Simulation summary

| Crystal | Case | Theory | Zero-point energy [eV] |
|---|---|---|---|
| gaseous Ti(SiH3)(OMe)3⁺ | doublet, rearranged, cation of: trimethoxo(silyl)titanium | ωB97X-D3(BJ) | 4.185 |
| gaseous SnF4(NH3) | name: amminetetrafluorotin | ωB97X-D3(BJ) | 1.291 |
| gaseous SnCl3(SMe) | name: trichloro(methanethiolato)tin | ωB97X-D3(BJ) | 1.183 |
| gaseous N(OH)⁺ | doublet, cation of: hydroxonitrogen | ωB97X-D3(BJ) | 0.372 |